reaction LaCl₂I(g) → LaCl₂(g) + I(g); CCSD(T)//ωB97X-D3(BJ) (remark: not checked against measurements; includes a large, rough spin-orbit shift); bond dissociation energy at 0 K 3.81 eV
alpha-Al₂O₃ (space group #167), carbon substitutional on aluminum, charge +3, spin 1, about C1 symmetry, nucleus: Al with 6 O at 1.83 to 1.99 Å, 1.88 Å from the atom with the most spin; DD-PBE0 on HSE06 geometries; quadrupole coupling eQVzz/h of ²⁷Al -2.40 MHz; net spin on the atom (in its Voronoi cell) -0.009 electrons
tetragonal P4mm BaTiO₃(001) ferroelectric capacitor with V(001) electrodes under short-circuit boundary conditions, 17 cation planes thick, ending in BaO, bcc V strained to fit the film, abrupt single-domain model, polarity named as it started, planes counted from the interface that the polarization points away from; r2SCAN+rVV10 (remark: not checked against measurements; the electrode is strained by up to 5.9%; the film lost most of its polarization as it relaxed); density of states at the Fermi level in cation plane 1 0.033 per eV per cation; density of states at the Fermi level in cation plane 2 0.57 per eV per cation; density of states at the Fermi level in cation plane 3 0.0070 per eV per cation; density of states at the Fermi level in cation plane 4 0.58 per eV per cation; density of states at the Fermi level in cation plane 5 0.0076 per eV per cation; density of states at the Fermi level in cation plane 6 0.63 per eV per cation
surface decomposition of SiF₃I* to SiF₂I* + F* on the Si termination of tetragonal-phase WSi₂(112); harmonic transition-state theory on optB88-vdW//rev-vdW-DF2 (remark: the same calculation in rev-vdW-DF2 missed its lab check on barriers); log10 of the forward rate constant in s⁻¹ (200 °C) 3.0; log10 of the forward rate constant in s⁻¹ (300 °C) 4.7; log10 of the forward rate constant in s⁻¹ (400 °C) 5.8; log10 of the backward rate constant in s⁻¹ (300 °C, per site at unit coverages) -5.3; log10 of the reaction probability per collision from the gas (300 °C) -7.8
Be/Zr co-substituted wurtzite GaN with cation-site fractions of 16.7% Be and 16.7% Zr, relaxed lattice parameters and positions (zero stress), one Ga₃₂Be₈Zr₈N₄₈ SQS, no configurational averaging; r2SCAN (remark: not checked against measurements); static permittivity perpendicular to c (at fixed strain) 11.75; static permittivity along c (at fixed strain) 16.15
pristine molybdenum (110) substrate, surface Mo atom (bonded to 10 Mo, and to C and O of the adsorbate; 0.1 Å above the adsorbate-free surface's top heavy atom) beside reacted COS (split into CO (on Mo) and S (on Mo)), at a coverage of 0.89/nm²; RPBE ΔSCF on r2SCAN+rVV10 geometries (remark: its lab check passed, but had no case like this; other products may be lower); core-level Mo 3d5/2 binding energy (from the Fermi level, calibrated to one measured line) 227.82 eV; core-level Mo 3d5/2 binding-energy shift (relative to the substrate's own line) -0.08 eV
gas-phase dissociative electron attachment e⁻ + As(tBu)Cl2 → As(tBu)Cl + Cl⁻; ωB97M-V//ωB97X-D3(BJ) (remark: not checked against measurements); thermochemical threshold energy at 0 K -0.23 eV
antipolar orthorhombic (Pbca) Hf0.5Zr0.5O2 with Dy on 6.25% of the cation sites and compensating vacancies on 1.56% of the O sites, stress-free, one quasi-random Hf15Zr15Dy2O63 cell; r2SCAN+rVV10; effective coordination number of O 3.4; mean bond length of O 2.142 Å